We ran DFT-PBEsol on Cd5BeS3Se3 [P3m1] and found that its V/N is 24.5 Å³ per atom.